DFT results

r2SCAN-L predicts that tetragonal CuPt2Mo [I4/mmm] has a N(E) within ~0.2 eV of EF of 0.815 states/eV per atom and a mean carrier speed at the Fermi energy of 3.065 10⁵ m/s.

GGA-PBEsol predicts that tetragonal TlFe6Ge [P4/mmm] has a N(E) within ~0.2 eV of EF of 0.572 states/eV per atom, a spin polarisation near the Fermi level of -60.06 % and a largest single-site spin moment (m_max) of 2.457 Bohr magnetons.

GGA-PBEsol predicts that Ta3WS6 [R3] has a N(E) within ~0.2 eV of EF of 0.519 states/eV per atom.

r²SCAN gives cubic Ti3MgC [Pm-3m] a N(E) within ~0.2 eV of EF of 0.557 states/eV per atom.

GGA-PBEsol gives trigonal Hg2MgSSe2 [P3m1] (lattice fixed to that of MgCd2SSe2) a N(E) within ~0.2 eV of EF of 0.399 states/eV per atom.

LDA gives RuAl3 [P63/mmc] (+1% biaxial strain in the (11-20) plane) a N(E) within ~0.2 eV of EF of 0.257 states/eV per atom.

vdW-DF2 predicts that trigonal Pt2ZrLaGe2 [P-3m1] (lattice fixed to that of LaZrNi2Ge2) has a N(E) within ~0.2 eV of EF of 0.563 states/eV per atom.

OFR2 gives Fe3CoMn2 [C2/m] (+1.6% biaxial strain in the (001) plane) (remark: doubtful) a N(E) within ~0.2 eV of EF of 0.957 states/eV per atom, a spin polarisation near the Fermi level of 7.61 % and a largest single-site spin moment (m_max) of 2.129 Bohr magnetons.

LDA predicts that trigonal CuNiCo4 [P3m1] has a N(E) within ~0.2 eV of EF of 0.976 states/eV per atom, a spin polarisation near the Fermi level of -66.62 % and a largest single-site spin moment (m_max) of 1.625 Bohr magnetons.

r2SCAN+D3(BJ) gives orthorhombic NiZrAs [Cmcm] (+1.6% (001) biaxial strain, out-of-plane dimension fixed) a N(E) within ~0.2 eV of EF of 0.781 states/eV per atom, an E(ε) − E(0) of 8.570 meV per atom and an avg. in-plane stress (+ = tension) of 5.070 GPa.

MN15-L gives tetragonal GaIn3As4 [I4/mmm] a N(E) within ~0.2 eV of EF of 0.548 states/eV per atom.

GAM predicts that monoclinic Cu4AgIr3 [Cm] (-0.5% (001) biaxial strain) has a N(E) within ~0.2 eV of EF of 1.085 states/eV per atom.

r²SCAN predicts that Zr4Ru2NiGa [R-3m] (+1.6% uniaxial strain along [0001]) has a N(E) within ~0.2 eV of EF of 0.741 states/eV per atom, an E(ε) − E(0) of 1.367 meV per atom and a σ (uniaxial, tension positive) of 1.558 GPa.

optB88-vdW predicts that rhombohedral NiCoTi2Si2 [R3m] (+3% (0001) biaxial strain) (remark: doubtful: the average over energy may be far from the value at the Fermi level itself, and can even change the other way) has a N(E) within ~0.2 eV of EF of 0.796 states/eV per atom.

SCAN+rVV10 gives orthorhombic IrMg2Ca [Cmcm] (+1% (001) biaxial strain, out-of-plane dimension fixed) a N(E) within ~0.2 eV of EF of 0.398 states/eV per atom.

r²SCAN gives rhombohedral CoBaC2O6 [R-3m] a N(E) within ~0.2 eV of EF of 0.453 states/eV per atom, a spin polarisation near the Fermi level of -100 % and a largest single-site spin moment (m_max) of 2.641 Bohr magnetons.